Computed values

With r2SCAN+rVV10 with HSE06 band edges, we obtain for ZrW2(111) on hexagonal BN(0001) (remark: this method failed a lab check: a barrier's change between two metals on one substrate) a Schottky barrier height for electrons of 2.04 eV and a Schottky barrier height for holes of 3.48 eV.
Calculations on I-42m V3S(110) on I4/mmm Ba2ZrO4(001) with r2SCAN+rVV10 with HSE06 band edges (remark: this method failed a lab check: a barrier's change between two metals on one substrate) yield a Schottky barrier height for electrons of 0.54 eV and a Schottky barrier height for holes of 4.07 eV.